Simulation summary

compound; system; method; shortest bond from adsorbate O to surface Mo [Å]; longest C-H bond length within the adsorbate [Å]; C-O bond length within the adsorbate [Å]; O-H bond length within the adsorbate [Å]
CH3OH(ads) on CO-precovered Mo(110) with a CO areal density of 7.1 × 10^14 cm⁻²; simulation cell of 1.12 nm² in the surface plane; rev-vdW-DF2; 2.18; 1.10; 1.45; 1.00